(101) surface of α-cristobalite SiO₂ with 4.9 Q³ silanols/nm², band of the bend of OH bonded to Si (the lower in wavenumber of 2 such; one mode per cell) at the reacting site after the step O-SiH2I* + H2O → O-SiH2(OH)* + HI (earlier: SiH2I2 binds at O-H and loses I as HI), supercell cross-section 1.6 nm²; GGA-PBEsol (remark: not checked against measurements; the product may have lower forms); out-of-plane IR intensity per cell: 13 km/mol